* CePu4O10 (space group I4/mmm, #139): r²SCAN net spin moment 0.00 μ_B/atom
* VHBrCl6 (space group P1, #1): r2SCAN+rVV10 net spin moment 0.00 μ_B/atom
* Cs2CaMnF6 (space group Fm-3m): r2SCAN+U net spin moment 0.50 μ_B/atom
* Cd4MnTe4Se (space group I-4, #82): r2SCAN+rVV10 net spin moment 0.00 μ_B/atom
* CeRhAs (space group Pnma, #62): r²SCAN net spin moment 0.00 μ_B/atom
* CrI2F2 (space group Cmmm, #65): r2SCAN+U+rVV10 net spin moment 0.00 μ_B/atom
* Rb2NaTcF6 (space group I4/mmm, #139): r²SCAN net spin moment 0.00 μ_B/atom
* MgFeSi2O6 (space group C2/c, #15): r2SCAN+U net spin moment 0.00 μ_B/atom